First-principles data

r²SCAN gives the (110) surface of HfRuSb (F-43m) (ending in HfRuSb over HfRuSb) a WF of 4.06 eV.
r²SCAN gives the (001) surface plane of Ba3Au2In4 (C2/m) (terminated by Ba over In) a WF of 2.74 eV.
r²SCAN predicts that the (10-1) surface plane of ordered AuIn0.5Ga0.5 (P2_1/m) (terminated by half a layer of Ga over Au) has a WF of 4.36 eV.
r²SCAN gives the (110) surface plane of neptunium dihydride (NpH2) (Fm-3m) (terminated by half a layer of NpH2 over NpH2) a WF of 2.09 eV.
r²SCAN+rVV10 gives the (40-1) surface plane of Nb2PdSe2S4 (C2/m) (terminated by S over S, Nb, Se and Pd) a WF of 5.65 eV.
r²SCAN+rVV10 predicts that the (102) surface plane of sylvanite AgAuTe4 (terminated by 2 Te over AgAu) has a WF of 5.22 eV.
r²SCAN predicts that the (100) surface plane of MnCoSb (Fm-3m) (terminated by Mn4Sb4 over 4 Co) has a WF of 4.03 eV.
r²SCAN gives the (111) surface plane of rock salt ytterbium monosulfide (Fm-3m) (terminated by S over Yb) a WF of 7.17 eV.
r²SCAN predicts that the (0001) surface plane of Ta6Zn7 (R-3m) (terminated by 3 Zn over Ta) has a WF of 4.93 eV.
r²SCAN predicts that the (0001) surface plane of chromium gallium carbide (Cr2GaC) (P6_3/mmc) (terminated by Cr over C) has a WF of 4.09 eV.
r²SCAN gives the (001) surface plane of NbPt2Zn (P4/mmm) (terminated by Pt over Nb) a WF of 4.49 eV.
r²SCAN gives the (110) surface of delta′-LiAl3 (Pm-3m) (ending in 2 Al over LiAl) a WF of 4.12 eV.
r²SCAN predicts that the (111) surface plane of TbNi4Au (F-43m) (terminated by Tb over Ni) has a WF of 2.91 eV.
r²SCAN gives the (100) surface plane of NbRh (P2/m) (terminated by Rh over NbRh) a WF of 4.47 eV.
r²SCAN gives the (001) surface plane of Sc8Te3 (C2/m) (terminated by 2 Sc over Te) a WF of 3.44 eV.
r²SCAN gives the (10-11) surface of Zr5C4O (R-3m) (ending in Zr over C) a WF of 3.91 eV.
r²SCAN predicts that the (101) surface plane of Co5Ga6 (Immm) (terminated by half a layer of Co over 2 Ga) has a WF of 4.30 eV.
r²SCAN+rVV10 gives the (010) surface plane of LaY5Sb6 (C2/m) (terminated by Y2Sb2 over Y2Sb2) a WF of 3.86 eV.
r²SCAN predicts that the (001) surface plane of Mn3Al2Si3 (P-1) (terminated by Si over Mn) has a WF of 4.57 eV.
r²SCAN predicts that the (101) surface plane of La5Si3O (I4/mcm) (terminated by La over La and Si) has a WF of 2.50 eV.
r²SCAN predicts that the (110) surface plane of FeNiP6 (C2/m) (terminated by P over 2 P) has a WF of 5.09 eV.
r²SCAN gives the (10-10) surface plane of VFeB (P-62m) (terminated by Fe over B) a WF of 4.34 eV.
r²SCAN predicts that the (100) surface plane of Fe2PdAl3 (P4/mmm) (terminated by Fe2Pd over 3 Al) has a WF of 4.37 eV.
r²SCAN+rVV10 gives the (001) surface plane of Y3GaS (Cmcm) (terminated by half a layer of YGa over Y) a WF of 3.36 eV.